Computed values

formula	space group	system	method	remark	result
disilicon dinitride oxide	-	N primary knock-on atom (PKA), sinoite-type, a > b > c, coordinated by 3 Si, 200-atom cell, T = 0 K, initial velocity along [0.34 0.45 -1], 51° from a bond vector toward a neighbor, aimed to miss the Si atom 1.1 Å ahead by 1.3 Å	r²SCAN molecular dynamics	this method missed its lab check in oxides	minimum recoil energy to leave any persistent lattice defect 16.4 eV; displacement threshold T$_d$ for generating any Frenkel pair 16.4 eV
gaseous PtI2	-	-	PBE0-D3(BJ)	spin-orbit coupling is treated only roughly	ΔE(BS singlet − triplet) 19.5 kJ/mol
monoclinic zirconium dioxide	P2$_1$/c	interstitial copper atom, in the most stable geometry along its diffusion pathway	r2SCAN	not checked against measurements	lowest principal value of the force dipole tensor at defect charge q = +1, Fermi level at the top of the valence band (positive when it dilates the crystal) 3.5 eV; intermediate principal value of the force dipole tensor (elastic dipole, positive for dilation of the crystal) in the +1 charge state, E$_F$ at the valence band top 6.5 eV; largest elastic dipole eigenvalue at charge +1, Fermi energy at the valence-band maximum (positive if the lattice expands) 12.9 eV
the aqueous conversion of [CdCl3(H2O)3]⁻ (distorted octahedral, singlet) to [CdCl3(H2O)]⁻ (tetrahedral, singlet)	-	balanced by liquid water	r²SCAN-D4/SMD//B3LYP-D4 with no outer waters	not checked against measurements	ΔG° at 25 °C -18.7 kJ/mol